Simulation summary

Si2Cl6 adsorbed on Si-terminated CoSi2(111) precovered with 0.7 iPr-dad per nm² (1.49 nm² cell, iPr-dad: 1,4-diisopropyl-1,4-diazabutadiene) was studied in rev-vdW-DF2, where its longest Cl-Si bond length within the adsorbate equals 2.06 Å and its Si-Si bond length within the adsorbate equals 2.34 Å.